one-shot HSE06 on r²SCAN+rVV10 orbitals and geometries predicts that a freestanding anatase-phase (I41/amd) TiO2 nanosheet with (101) faces and 6 cation layers (2×1 cell, bare, doped with 2 La for Ti and 1 O vacancy per 39 Å² cell, dopants in the outermost cation layer) (remark: not checked against measurements; the k-mesh can miss a band edge) has an ionisation energy I for the face near the dopant sites of 7.03 eV and an ionization energy at the surface far from the dopants of 8.08 eV.
one-shot HSE06 on r²SCAN+rVV10 orbitals and geometries predicts that a slab model of the orthorhombic Pca21 HfO2 (100) surface (free-standing, 6 cation layers) (polar axis c, 1×2 cell, bare, doped with 1 Be for Hf and 1 O vacancy per 51 Å² cell, dopants in the outermost cation layer) (remark: not checked against measurements; the doped film is only metastable; the k-mesh can miss a band edge) has an ionisation energy I for the face near the dopant sites of 8.27 eV, an ionization energy at the surface far from the dopants of 8.22 eV, an electron affinity (EA) at the face closest to the dopants of 2.95 eV, an electron affinity of the far surface of 2.90 eV and a computed band gap (counting any surface states) of 5.32 eV.
r²SCAN+rVV10 gives c-CeO2(100) (fluorite, Fm-3m, free-standing slab, 6 cation layers) (with 3 HF taken up on each face per 29 Å² cell) (remark: not checked against measurements; some molecules are loosely bound and turn easily; sensitive to the arrangement of H; the k-mesh can miss a band edge) an average ionization potential of the two surfaces of 7.73 eV, an electron affinity averaged over both surfaces of 5.66 eV and a computed band gap (counting any surface states) of 2.07 eV.
r²SCAN+rVV10 predicts that a substrate-free film of 4 cation layers cut parallel to (110) from crystalline GeO2 of the α-PbO2 structure type (Pbcn) (indexed on a 4.3 × 5.3 × 4.8 Å cell, with 2 HF taken up on each face per 33 Å² cell) (remark: not checked against measurements; sensitive to the arrangement of H; the k-mesh can miss a band edge) has an average ionization potential of the two surfaces of 8.75 eV, an electron affinity averaged over both surfaces of 5.39 eV and a computed band gap (counting any surface states) of 3.36 eV.
r²SCAN+rVV10 gives a substrate-free film of 3 cation layers cut parallel to (100) from crystalline SnO2 of the α-PbO2 structure type (Pbcn) (indexed on a 4.7 × 5.7 × 5.2 Å cell, bare) (remark: the same calculation in HSE06 missed its lab check; the k-mesh can miss a band edge) an ionization energy (IE) from the bulk VBM to the mean vacuum level of the two faces of 8.95 eV.
r²SCAN+rVV10 predicts that an unsupported 6-cation-layer Hf0.5Zr0.5O2 (100) slab cleaved from the antipolar Pbca phase (indexed on a 10.0 × 5.2 × 5.1 Å cell, Hf and Zr in alternate planes, with 1 × (O added as a peroxide) on each face per 27 Å² cell) (remark: not checked against measurements; the k-mesh can miss a band edge) has an average ionization potential of the two surfaces of 7.20 eV, an electron affinity averaged over both surfaces of 3.15 eV and a computed band gap (counting any surface states) of 4.05 eV.
one-shot HSE06 on r²SCAN+rVV10 orbitals and geometries gives a free-standing (100) film of 6 cation layers cut from polar orthorhombic (Pca21) HfO2 (polar axis c, with 1 × (3 O replaced by 2 N) on each face per 25 Å² cell) (remark: not checked against measurements; the k-mesh can miss a band edge) an average ionization potential of the two surfaces of 7.60 eV and an electron affinity averaged over both surfaces of 3.07 eV.
one-shot HSE06 on r²SCAN+rVV10 orbitals and geometries gives a free-standing (111) slab of monoclinic (P21/c) HfO2 with 6 cation layers (bare, doped with 1 Si for Hf per 49 Å² cell, dopants in the middle layers) (remark: not checked against measurements; the k-mesh can miss a band edge) an ionisation potential referenced to the higher of the two faces' vacuum levels of 7.91 eV, an ionization energy (IE) on the side with the lower vacuum energy of 7.62 eV, an electron affinity referenced to the higher of the slab's two vacuum levels of 2.28 eV, an EA (lower-vacuum-level face) of 1.99 eV and a computed band gap (counting any surface states) of 5.63 eV.
one-shot HSE06 on r²SCAN+rVV10 orbitals and geometries gives a slab model of the orthorhombic Pca21 ZrO2 (100) surface (free-standing, 6 cation layers) (polar axis c, 1×2 cell, bare, doped with 1 Y for Zr and 1 interstitial H per 51 Å² cell, dopants in the second cation layer) (remark: not checked against measurements; the doped film is only metastable; includes a move of the H to the surface; the k-mesh can miss a band edge) an ionisation energy I for the face near the dopant sites of 6.96 eV, an ionization energy at the surface far from the dopants of 8.35 eV, an electron affinity (EA) at the face closest to the dopants of 2.39 eV, an electron affinity of the far surface of 3.78 eV and a computed band gap (counting any surface states) of 4.57 eV.
r²SCAN+rVV10 gives a free-standing (101) slab of tetragonal (P42/nmc) Hf0.5Zr0.5O2 with 6 cation layers (indexed on a 3.6 × 3.6 × 5.2 Å cell, Hf and Zr in alternate planes, bare, doped with 1 Ca for Hf and 1 O vacancy per 45 Å² cell, dopants in the outermost cation layer) (remark: not checked against measurements; the doped film is only metastable; the k-mesh can miss a band edge) an ionisation energy I for the face near the dopant sites of 6.49 eV, an ionization energy at the surface far from the dopants of 6.99 eV, an electron affinity (EA) at the face closest to the dopants of 2.26 eV, an electron affinity of the far surface of 2.76 eV and a computed band gap (counting any surface states) of 4.23 eV.